Simulation summary

Compound; System; Theory; Remark; Harmonic wavenumber [cm-1]
Si(110) surface with all other sites capped by H; band of the antisymmetric Si-H stretch of SiH2 bonded to Cl and Si (one mode per cell) at the reacting site after the step SiH2Cl2(g) → SiH2Cl* + Cl* (at two bonded surface atoms (bare Si and bare Si)), cell area 1.3 nm²; GGA-PBEsol; the product may have lower forms; 2157